Cs2PdSb2 [Cmcm]
functional: r2SCAN+rVV10
density: 5.32 g/cm³
energy above competing phases: -40 meV/atom
cohesive energy: 2.94 eV/atom